Computed values

the reaction N2H4* → NH2NH* + H* on Mo(110) precovered with 6.2 I per nm², 1.12 nm² cell / harmonic transition-state theory on RPBE//rev-vdW-DF2 (remark: any barrier to entering the layer is left out) / log₁₀ of the reaction probability per gas-surface collision at 300 °C, without blocking by the layer -11.0
dissociation step *CH$_3$OH → *CH$_3$ + *OH on O/Ir(111) with 9.7 O atoms per nm² already on the surface, simulation cell of 1.03 nm² in the surface plane / harmonic transition-state theory on RPBE//rev-vdW-DF2 (remark: the barrier may be too high, as the path starts above the reactants' lowest state; the layer rearranges into a higher form than its reference, and a lower one may exist; the search may have missed a lower arrangement of the layer) / log₁₀ of the reaction probability per gas-surface collision at 300 °C, without blocking by the layer -25.9
reaction Ru(dmpd)2* → Ru(dmpd)* + dmpd* on Ru(10-15) precovered with 5.9 CO per nm², 1.69 nm² cell, dmpd: 2,4-dimethylpentadienyl / harmonic transition-state theory on r²SCAN+rVV10//rev-vdW-DF2 (remark: the same calculation in rev-vdW-DF2 missed its lab check on clean surfaces' barriers; a lower path may have been missed; any barrier to entering the layer is left out; DFT didn't follow the whole path; may be too fast, as any rise to the separated fragments isn't counted) / log₁₀ of the reaction probability per gas-surface collision at 300 °C, without blocking by the layer 0.0
Rh(CH$_2$CHCH$_2$)(CO)$_2$* → Rh(CH$_2$CHCH)(CO)$_2$* + H* on Rh(211) precovered with 1.9 CH$_2$CHCH$_2$/nm², simulation cell of 1.07 nm² in the surface plane / harmonic transition-state theory on rev-vdW-DF2 (remark: this method missed its lab check on clean surfaces' barriers; may be too fast, as any rise to the separated fragments isn't counted) / log₁₀ of the reaction probability per gas-surface collision at 300 °C, without blocking by the layer 0.0